Simulation summary

| Formula | Symmetry | System | Theory | Remark | Result |
|---|---|---|---|---|---|
| rhombohedral dysprosium oxyfluoride | - | hafnium-on-dysprosium substitution (Hf_Dy) | HSE | 4f levels left out | ε(1+/0) − E_v 5.82 eV; E_c − ε(1+/0) 0.84 eV; ε(0/1-) − E_v 5.86 eV; E_c − ε(0/1-) 0.81 eV |
| monoclinic La₂MgTiO₆ (lanthanum magnesium titanate) | No. 14 | lanthanum vacancy (V_La) | r2SCAN with HSE06 band edges | further charges may be stable | ε(2+/1+) − E_v 0.95 eV; E_c − ε(2+/1+) 3.99 eV; ε(1+/2-) − E_v 1.08 eV; E_c − ε(1+/2-) 3.86 eV; ε(2-/3-) − E_v 1.24 eV; E_c − ε(2-/3-) 3.70 eV |
| Bi3ScO6 | R-3 | Cl on O's site, site 18f at 0.05 0.2 0.39 | r2SCAN with HSE06 band edges | - | ε(1+/1-) − E_v 2.56 eV; E_c − ε(1+/1-) 0.90 eV |
| orthorhombic AlCa₃P₃ | No. 62 | oxygen-on-phosphorus substitution (O_P), direct coordinates 0.1 0.25 0.88, Wyckoff symbol 4c | HSE | - | ε(1+/0) − E_v 1.54 eV; E_c − ε(1+/0) 0.02 eV |
| monoclinic Zn₂MoO₇Te | No. 4 | thulium-on-tellurium substitution (Tm_Te) | DD-RSH-CAM | 4f levels left out | ε(3+/2+) − E_v 1.63 eV; E_c − ε(3+/2+) 4.54 eV; ε(2+/1+) − E_v 2.46 eV; E_c − ε(2+/1+) 3.70 eV; ε(1+/1-) − E_v 3.07 eV; E_c − ε(1+/1-) 3.09 eV |
| tetragonal ZnCuAgSiTe₄ | No. 82 | lithium-on-zinc substitution (Li_Zn) | HSE | - | ε(0/1-) − E_v 0.04 eV; E_c − ε(0/1-) 0.94 eV |
| Li2Ba2SbAs | P-6m2 | C on Sb's site | HSE | - | ε(1+/0) − E_v 0.30 eV; E_c − ε(1+/0) 1.04 eV; ε(0/1-) − E_v 0.72 eV; E_c − ε(0/1-) 0.62 eV |
| magnesite (magnesium carbonate) | - | oxygen vacancy (V_O) | r2SCAN with HSE06 band edges | - | ε(2+/1+) − E_v 2.09 eV; E_c − ε(2+/1+) 5.08 eV; ε(1+/0) − E_v 2.84 eV; E_c − ε(1+/0) 4.32 eV; ε(0/1-) − E_v 6.25 eV; E_c − ε(0/1-) 0.92 eV |
| orthorhombic PtSiSb | No. 61 | antimony vacancy (V_Sb) | r2SCAN with HSE06 band edges | - | ε(1+/0) − E_v 0.23 eV; E_c − ε(1+/0) 0.16 eV |
| barytocalcite barium calcium carbonate | - | potassium-on-barium substitution (K_Ba) | r2SCAN with HSE06 band edges | further charges may be stable | ε(0/1-) − E_v 1.48 eV; E_c − ε(0/1-) 5.25 eV |
| HoCuS2 | Pnma | S vacancy, site 4c at 0.3 0.25 0.26 | HSE | further charges may be stable; 4f levels left out | ε(2+/0) − E_v 1.27 eV; E_c − ε(2+/0) 1.36 eV |
| hexagonal Ag₅KS₃ | No. 190 | nitrogen-on-sulfur substitution (N_S), Wyck. 6h, x/a = 0.45, y/b = 0.22, z/c = 0.25 | r2SCAN with HSE06 band edges | - | ε(1+/0) − E_v 0.04 eV; E_c − ε(1+/0) 1.16 eV; ε(0/1-) − E_v 0.96 eV; E_c − ε(0/1-) 0.24 eV |
| tetragonal Sn₃O₄ (tritin tetroxide) | No. 135 | carbon-on-oxygen substitution (C_O), Wyck. 8h, x/a = 0.1, y/b = 0.62, z/c = 0 | r2SCAN with HSE06 band edges | further charges may be stable | ε(1-/2-) − E_v 1.41 eV; E_c − ε(1-/2-) 0.94 eV |
| monoclinic Hf₂Na₅F₁₃ | No. 12 | hafnium antisite on the sodium site (Hf_Na), at (0, 0, 0), Wyckoff 2a | HSE | - | ε(3+/2+) − E_v 5.82 eV; E_c − ε(3+/2+) 3.20 eV; ε(2+/1+) − E_v 6.69 eV; E_c − ε(2+/1+) 2.33 eV; ε(1+/0) − E_v 7.27 eV; E_c − ε(1+/0) 1.75 eV |
| LiBa2ReN4 | P21/m | interstitial H | r2SCAN with HSE06 band edges | further charges may be stable | ε(1+/1-) − E_v 2.30 eV; E_c − ε(1+/1-) 0.53 eV |
| monoclinic MgCu₂SiSeS₃ | No. 8 | nitrogen-on-selenium substitution (N_Se) | r2SCAN with HSE06 band edges | further charges may be stable | ε(0/1-) − E_v 0.61 eV; E_c − ε(0/1-) 2.07 eV |
| cubic ordered Ga₀.₂₅Al₀.₇₅As | No. 215 | magnesium-on-gallium substitution (Mg_Ga) | HSE | - | ε(0/1-) − E_v 0.07 eV; E_c − ε(0/1-) 1.82 eV |
| triclinic TeSe | No. 1 | chlorine-on-selenium substitution (Cl_Se), at (0.5, 0.23, 0.68), Wyckoff 1a | r2SCAN+rVV10 with HSE06 band edges | further charges may be stable | ε(1+/0) − E_v 0.65 eV; E_c − ε(1+/0) 0.37 eV |
| triclinic C₁₆H₁₀Cl₄O₆Zn | No. 2 | hydrogen vacancy (V_H), 2i site at (0.5, 0.63, 0.51) | HSE | - | ε(0/1-) − E_v 2.16 eV; E_c − ε(0/1-) 2.12 eV |
| orthorhombic IrSbS | No. 61 | nitrogen-on-sulfur substitution (N_S) | r2SCAN with HSE06 band edges | - | ε(1+/0) − E_v 0.56 eV; E_c − ε(1+/0) 1.53 eV; ε(0/1-) − E_v 0.66 eV; E_c − ε(0/1-) 1.43 eV |
| ZnBeSe2 | I-42d | Zn vacancy | r2SCAN with HSE06 band edges | - | ε(1-/2-) − E_v 1.26 eV; E_c − ε(1-/2-) 2.35 eV |
| Ba3(PO4)2 | R-3m | La on Ba's site, site 3a at 0 0 0 | HSE | - | ε(1+/1-) − E_v 5.96 eV; E_c − ε(1+/1-) 1.04 eV; ε(1-/3-) − E_v 6.01 eV; E_c − ε(1-/3-) 0.99 eV |
| Ag2In2Te3S | C2 | In vacancy | HSE | - | ε(1+/1-) − E_v 0.19 eV; E_c − ε(1+/1-) 0.87 eV |
| cubic ZrMg₆O₈ | No. 225 | magnesium vacancy (V_Mg) | r2SCAN with HSE06 band edges | The perfect crystal gains by a distortion that a defect or a carrier set off in another calculation, so it is probably unstable at 0 K, and these numbers are for the undistorted form | ε(1-/2-) − E_v 1.62 eV; E_c − ε(1-/2-) 4.59 eV |